Simulation summary

TPSSh predicts that Rb4Al3In3 [Imm2, no. 44] has a computed energy band gap of 0.45 eV.
r2SCAN+rVV10 predicts that a neutral boron interstitial defect (B_i) in BaSrCa2Pt [P4/mmm, no. 123] (cell size N_atoms = 30) has a near-Fermi-level density of states (DOS, window half-width ≈ 0.4 eV) of 0.768 states/eV per atom.
HSE06 predicts that substitutional copper on the platinum site (Cu_Pt) in La3Pt2Zn4 [C2/m, no. 12] (on 1 of 6 sublattice sites) has a near-Fermi-level density of states (DOS, window half-width ≈ 0.4 eV) of 0.638 states/eV per atom.
PBEsol predicts that a neutral platinum-on-iron antisite defect (Pt_Fe) in Fe2CoPt9 [P4/mmm, no. 123] (cell size N_atoms = 48) (remark: not the ground state) has a near-Fermi-level density of states (DOS, window half-width ≈ 0.4 eV) of 1.129 states/eV per atom, a spin polarisation of the electronic states near the Fermi level of -34.97 %, a net magnetic moment of the simulation cell (spin only) of 40.25 μ_B and a highest spin magnetic moment among all atomic sites of 3.257 μ_B.
r2SCAN predicts that substitutional indium on the vanadium site (In_V) in V2PdAuS4 [P-3m1, no. 164] (on 1 of 8 sublattice sites) (remark: doubtful) has a lattice constant a of 3.297 Å, a c-axis lattice parameter of 14.98 Å, an average distance from the dopant site to its 6 nearest neighbors of 2.525 Å and a per-atom volume change ΔV/V_0 of 7.565 %.
r2SCAN gives Zn substituting for Ag in Ru6CoAg [P4/mmm] (1 in 4) a substitutional energy of -1.39 eV.
optB88-vdW predicts that Ru substituting for Ir in IrO2 [P42/mnm] (1 in 8) (remark: doubtful: it includes the strain energy of another functional's geometry) has a substitutional energy of -1.01 eV.
r2SCAN gives substitutional ruthenium on the cobalt site (Ru_Co) (site 4 of 7) in Co7Ni2Cu [P3m1, no. 156] (14.3% Ru doping) a lattice constant a of 2.514 Å, a c-axis lattice parameter of 20.41 Å, an average distance from the dopant site to its 12 nearest neighbors of 2.547 Å and a per-atom volume change ΔV/V_0 of 4.102 %.
rVV10 gives TaNbSnTe6 [Cm] a formation enthalpy of -0.25 eV per atom.
vdW-DF2 gives a 2D slab of CaPb2O2Cl2 [C2/m, no. 12] (2 ML) a m_h* (harmonic average over directions) of 2.946 mₑ.
PET-OMat-S (machine-learned potential) predicts that TaAuAl [P4/nmm, no. 129] has a volume of 17.4 Å³/atom.
HSE06 predicts that substitutional zinc on the palladium site (Zn_Pd) (14-fold site) in Pd5AuIn3 [P63/mcm, no. 193] (on 1 of 20 sublattice sites) has a near-Fermi-level density of states (DOS, window half-width ≈ 0.4 eV) of 0.287 states/eV per atom.